Simulation summary

[r2SCAN+rVV10] (0001) face of ruthenium with 25% of its hcp hollows filled by oxygen in a 2×2 superstructure, I atom (bonded to Si, and to Ru of the surface; one of 3 alike) of intact adsorbed SiI4, surface coverage 0.99 nm⁻² (remark: at best metastable, as a reacted form is lower): bond length I-Si = 2.70 Å, bond length I-Ru (to the surface) = 2.76 Å, height above the adsorbate-free surface's top heavy atom = 1.6 Å